Computed values

At the HISS level, low-density amorphous InGaZnO$_{4}$ (mass density 5.53 g/cm³) containing an O_i defect (at a site where it rests at charge 0 as a peroxide ion, with O bonded to Ga at 1.86 Å, and O bonded to Zn at 2.12 Å, Zn at 2.14 Å, In at 2.22 Å) (remark: a learned potential made the glass; not checked against measurements, and a related check on crystals missed; one site in one model) shows a (0/2−) charge transition level below the CBM of 1.01 eV and a (0/2−) charge transition level above the VBM of 2.55 eV.